Formula  Symmetry  System  Functional  Remark  D(E) averaged from about 0.2 eV below to about 0.2 eV above EF [states/eV per atom]
In3Sn  Pm-3m  (111) surface, 8.1 Å film  r2SCAN+SOC  doubtful  0.369
YAuSi (10-10) surface  P-62m, #189  film thickness 12.0 Å  DFT-r2SCAN  -  0.278